Al-substituting Cu at the [001] symmetric tilt Σ5 (310) grain boundary in CsCl-type RuAl, Al-site substitution, d = 3.2 Å from the GB plane, GB area per solute 0.84 nm² / r²SCAN (remark: not checked against measurements) / E_seg relative to a substitutional site in bulk RuAl (negative if bound): -0.10 eV